Computed values

Crystal  System  Method  Remark  Result
polar Pca2₁ phase of HfO$_2$ with 6.25 cat.% Sr and compensating vacancies on 3.12% of O sites  (001) film, ε$_{xx}$ = ε$_{yy}$ = 0%, single SQS cell (Hf$_{30}$Sr$_2$O$_{62}$)  r²SCAN+rVV10  not checked against measurements  mean static permittivity (at fixed strain) 21.2; static permittivity normal to the film (at fixed strain) 22.5; mean optical permittivity 4.62; static permittivity along the long axis a (at fixed strain) 19.5; static permittivity along b (at fixed strain) 21.6; static permittivity along the polar axis c (at fixed strain) 22.5
the reaction SiFI* → SiF* + I* on Si-terminated PtSi(011) (axes b < a < c)  -  r²SCAN+rVV10//rev-vdW-DF2  the same calculation in rev-vdW-DF2 missed its lab check  activation barrier from the adsorbed reactant 0.05 eV
MoS$_2$ (4 layers, stacking order AbA BcB CaC AcA)  stacking notation starts at the bottom, capitals mark anions  HSE06 on r²SCAN+rVV10 geometries  not checked against measurements  mean electrostatic potential at layer 2's atoms minus layer 1's (from the bottom) -43.4 mV; mean electrostatic potential at layer 3's atoms minus layer 2's (from the bottom) -51.9 mV; mean electrostatic potential at layer 4's atoms minus layer 3's (from the bottom) -7.5 mV
gas-phase ion-pair formation e⁻ + Nb(OMe)2 → Nb(OMe)⁺ + OCH3⁻ + e⁻  -  CCSD(T)//ωB97X-D3(BJ)  not checked against measurements  thermochemical threshold energy at 0 K 9.89 eV
cubic perovskite strontium titanium trioxide  antimony on the titanium site, dopant-favourable growth limit, (Δμ_Sb, Δμ_Ti) = (-0.52, -6.19) eV with respect to the elements  r²SCAN with HSE06 band edges + a hydrogenic model with r²SCAN's band mass  not checked against measurements  formation energy with Fermi level at valence band top (charge 0) 0.85 eV
H-occupied O vacancy in amorphous Ga-Zn oxide with Ga:Zn = 5:1  q = +1, d(H–Ga) = 1.66 Å, 1.73 Å, d$_{min}$(H···O) = 2.72 Å  r2SCAN  a learned potential made the glass; this method's wavenumbers just missed their lab check  highest harmonic wavenumber of H 1788 cm-1; Bader charge of H -0.47 e
the reaction CH2CHC(O)CHCCC* → CH2CC(O)CHCCC* + H* on Ir(211)  -  harmonic transition-state theory on optB88-vdW//rev-vdW-DF2  the same calculation in rev-vdW-DF2 missed its lab check on barriers; the barrier may be far too high, as the path may not begin at the reactant's lowest pose  log10 of the forward rate constant in s⁻¹ (200 °C) 6.1; log10 of the forward rate constant in s⁻¹ (300 °C) 7.5; log10 of the forward rate constant in s⁻¹ (400 °C) 8.4; log10 of the backward rate constant in s⁻¹ (300 °C, per site at unit coverages) 6.6
bare Ru(0001) surface  O atom (bonded to C, and to Ru of the surface; accepting an H bond from O) of intact adsorbed acetylacetone (enol), surface coverage 0.99 nm⁻²  r²SCAN ΔSCF on r²SCAN+rVV10 geometries  not checked against measurements  core-level O 1s binding-energy shift (relative to O bonded to C in gaseous Hacac, after adding the adsorbate-free surface's work function) -1.04 eV; initial-state part of the O 1s shift (relative to O bonded to C in gaseous Hacac, after adding the adsorbate-free surface's work function) 1.83 eV; final-state (screening) part of the O 1s shift (relative to O bonded to C in gaseous Hacac, after adding the adsorbate-free surface's work function) -2.87 eV